Calculated properties

At the harmonic transition-state theory on optB88-vdW//rev-vdW-DF2 level, C2H2(a) → CHC(a) + H(a) on the Mo(321) facet (remark: the same calculation in rev-vdW-DF2 missed its lab check on barriers) shows a log10 of the forward rate constant in s⁻¹ (200 °C) of 6.4, a log10 of the forward rate constant in s⁻¹ (300 °C) of 7.7, a log10 of the forward rate constant in s⁻¹ (400 °C) of 8.6, a log10 of the backward rate constant in s⁻¹ (300 °C, per site at unit coverages) of 4.0 and a log10 of the reaction probability per collision from the gas (300 °C) of 0.0. At the harmonic transition-state theory on RPBE//rev-vdW-DF2 level, the decomposition of surface-bound P2 to 2 surface-bound phosphorus atoms on the Ru(10-15) facet (remark: the saddle has no imaginary mode on a rigid slab) shows a log10 of the forward rate constant in s⁻¹ (200 °C) of 12.7, a log10 of the forward rate constant in s⁻¹ (300 °C) of 12.6, a log10 of the forward rate constant in s⁻¹ (400 °C) of 12.6 and a log10 of the backward rate constant in s⁻¹ (300 °C, per site at unit coverages) of -2.8. According to harmonic transition-state theory on RPBE//rev-vdW-DF2, the reaction BH* → B* + H* on Ir(211) (remark: the saddle is mainly another motion than the bond's breaking) has a log10 of the forward rate constant in s⁻¹ (200 °C) of 10.6, a log10 of the forward rate constant in s⁻¹ (300 °C) of 11.0, a log10 of the forward rate constant in s⁻¹ (400 °C) of 11.3 and a log10 of the backward rate constant in s⁻¹ (300 °C, per site at unit coverages) of 7.4. According to harmonic transition-state theory on r2SCAN+rVV10//rev-vdW-DF2, the reaction CH3C(CH)OH* → CH3C(C)OH* + H* on Rh(111) (remark: the same calculation in rev-vdW-DF2 missed its lab check on barriers; the slab's lower magnetic state isn't used) has a log10 of the forward rate constant in s⁻¹ (200 °C) of 12.5, a log10 of the forward rate constant in s⁻¹ (300 °C) of 12.8, a log10 of the forward rate constant in s⁻¹ (400 °C) of 12.9 and a log10 of the backward rate constant in s⁻¹ (300 °C, per site at unit coverages) of 6.9.